First-principles data

We ran mBJ on monoclinic In2 S5 Se1 Y2 [Cm] and found that its calculated minimum vertical band gap is 1.528 eV.
When CO₂-III (-1.2% [100] uniaxial strain) is calculated with HSE06+D3, the calculated minimum vertical band gap is 8.785 eV and the harmonic average of the effective mass of holes over crystal directions is 2.968 m0.
We ran hybrid DFT (HSE06) on Hg3Ga2O6 [R-3c] and found that its calculated minimum vertical band gap is 3.286 eV.
Experiment gives In0.5Ga0.5P (alloy, F-43m) a band gap of 1.9 eV (298 K, direct, disordered, lattice-matched to GaAs, spectroscopic ellipsometry). When trigonal ordered In₀.₅Ga₀.₅P [P3m1] is calculated with PBEsol+D3(BJ), the calculated minimum vertical band gap is 0.666 eV.